Computed values

Q: What does DFT-r2SCAN give for a pair of boron and oxygen interstitials in Mo [#229] (108 atoms in the defect-free supercell) (remark: not checked against measurements; the interaction reaches far, so further shells and periodic images may matter)?
A: The binding energy (of the most stable configuration found, positive if they attract) is 0.509 eV.